Calculated properties

According to HSE06, Cl on O's site in amorphous InGaZnO4 of low density (5.24 g/cm³) (mean over sites) (remark: a learned potential made the glass; not checked against measurements) has a ΔE_rxn of O vacancy filling (½Cl2 reference, charge 0 → +1, EF = EC, negative when favored) of -2.08 eV and a ΔE_rxn of O vacancy filling (½Cl2 reference, charge +2 → +1, EF = EC, negative when favored) of -2.56 eV.